Simulation summary

Task: estimate the rev-vdW-DF2 result for the transition state for O diffusion into Al-terminated NiAl(100) (10.6 oxygen atoms per square nanometre adsorbed (7 per cell), the most weakly bound one between its most stable site up to 2.15 Å deep and its most stable site 2.15 to 4.3 Å deep, the others staying on the surface) (remark: the layer reconstructs the surface, and other reconstructions may be lower; a whole plane shifted sideways, so it may depend on the slab's size; the saddle leads to a state with a displaced host atom).
Answer: vertical position of O above the clean surface's outermost atoms -2.43 angstrom, distance from the oxygen atom to its nearest aluminum neighbor 1.89 angstrom, distance from the oxygen atom to its nearest nickel neighbor 2.08 angstrom, distance from O to its nearest O neighbor in the adlayer 4.27 angstrom and QTAIM charge of O -1.65 e